DFT results

Calculations on the gas-phase reaction Ir(Me-amd)(CO)2 → Ir(Me-amd)(CO) + CO (Me-amd: N,N'-dimethylacetamidinate) with a collision-limit estimate on ωB97M(2)//PBE0-D3(BJ) with Lindemann falloff (remark: not checked against measurements) yield a log10 of an upper bound on the rate constant in s⁻¹ (300 °C, in 100 Pa of N2) of -7.4.